Simulation summary

monoclinic HfO2, Y-F pair (Y_Hf–F_O), charge +1, spin 1/2, on the O site with 3 Hf at a mean 2.08 Å, about C1 symmetry, nucleus: O with 3 Hf at 2.04 to 2.16 Å, 2.83 Å from the atom with the most spin
functional: r2SCAN on HSE06 geometries
remark: the sign means little, as η is near 1
¹⁷O quadrupole coupling constant: -1.08 MHz

alpha-Al2O3 [R-3c, rhombohedral], Rh on the Al site (Rh_Al), charge -1, spin 1/2, about C1 symmetry, nucleus: O with 4 Al at 1.81 to 2.01 Å, 4.27 Å from the atom with the most spin
functional: DD-PBE0 on HSE06 geometries
remark: the sign means little, as η is near 1
¹⁷O quadrupole coupling constant: 2.19 MHz

monoclinic ZrO2 [P21/c, monoclinic], Tc on the Zr site (Tc_Zr), charge +2, spin 1/2, about C1 symmetry, nucleus: O with 1 Tc at 2.15 Å, 3 Zr at 2.18 to 2.31 Å and 2 O at 2.38 to 2.44 Å, 2.15 Å from the atom with the most spin
functional: r2SCAN on HSE06 geometries
¹⁷O quadrupole coupling constant: -3.90 MHz
net spin within the atom's Voronoi cell: -0.003 electrons